First-principles data

PtAg2H2 (Immm) by DFT-PBE → calculated band gap 0.0 eV
Al$_2$Sn (I4/mmm) by rev-vdW-DF2 (remark: doubtful: it relaxed to a cell whose proportions differ from the given one's by over 8%) → density of states within about 0.2 eV of the Fermi level 0.467 states/eV per atom, mean Fermi velocity 12.20 10⁵ m/s, shear modulus (Hill average) 6.60 GPa, Young's modulus (Hill average) 18.97 GPa, elastic constant C11 67.39 GPa, elastic constant C12 38.91 GPa